Computed values

[rev-vdW-DF2] Al(CH₃)₂ on the Al-terminated (110) surface of Al₃Ti precovered with 6.4 I/nm², slab cell with a surface area of 1.4 nm² (remark: an adsorbed state may be short-lived; the layer has a lower arrangement that the search missed): Al-C bond length within the adsorbate = 1.96 Å, C-H bond length within the adsorbate = 1.10 Å